## Ag2Ti2P2S11 [Pnma], (101) surface, ending in 2 S over AgS
r²SCAN+rVV10 results
E$_{surf}$: 0.40 J/m2

## (100) half-Heusler TaRhSn surface, a half-occupied layer of Rh termination above TaSn
r2SCAN results
E$_{surf}$: 2.31 J/m2

## (11$\bar{2}$0) Zn$_5$Te$_4$Se surface [P3m1], Zn$_5$Te$_4$Se termination above Zn$_5$Te$_4$Se
r²SCAN+rVV10 results
E$_{surf}$: 0.37 J/m2

## MnMoTeO6 [P21212], (001) surface, ending in 2 O over Mo
r²SCAN+U+rVV10 results
E$_{surf}$: 0.28 J/m2